{"formula": "amorphous SiO2 with 4.1 OH per nm²", "case": "inhibitor layer of trimethoxy(phenyl)silane (bound by SiPh(OMe)3 + H* → SiC8H11O2* + CH4O), 1.45 nm² cell, 0.7 molecules per nm²", "xc": "r2SCAN+rVV10", "remark": "one patch of a glass that a learned potential made; the slab has a lower form; this layer may not form", "mean silicon-oxygen bond length to the surface [angstrom]": 1.63, "average Bader charge on each molecule's largest adsorbed fragment [e]": 0.90, "change in surface dipole moment per simulation cell from the uninhibited surface (positive when its positive end faces outward) [e Å]": 0.22}
{"formula": "amorphous Ta2O5 with 4.7 OH per nm²", "case": "full inhibitor layer of bis(dimethylamino)dimethylsilane (bound by SiMe2(NMe2)2 + H* → SiC4H12N* + C2H7N), 1.27 nm² cell, 3.1 molecules per nm²", "xc": "r2SCAN+rVV10", "remark": "one patch of a glass that a learned potential made; the slab has a lower form", "mean silicon-oxygen bond length to the surface [angstrom]": 1.65, "average Bader charge on each molecule's largest adsorbed fragment [e]": 0.87, "change in surface dipole moment per simulation cell from the uninhibited surface (positive when its positive end faces outward) [e Å]": 0.32}